Crystal & System & Theory & Remark & Core-level Si 2p3/2 binding-energy shift (relative to Si bonded to 2 F in gaseous SiF2) [eV] & Initial-state part of the Si 2p3/2 shift (relative to Si bonded to 2 F in gaseous SiF2) [eV] & Final-state (screening) part of the Si 2p3/2 shift (relative to Si bonded to 2 F in gaseous SiF2) [eV] \\
\hline
α-cristobalite SiO$_2$(101) slab terminated by 2.4 Me3SiO and 2.4 OH groups per nm² of surface & Si atom (in F2Si; bonded to 2 F, and to C and Si of the surface) of reacted SiF2 (turned into CH3F2Si (with CH3 from the slab, on Si)), θ = 0.61 nm⁻² & r²SCAN ΔSCF on r²SCAN+rVV10 geometries & not checked against measurements; one of several forms of this termination; other products may be lower & -3.23 & -1.13 & -2.10 \\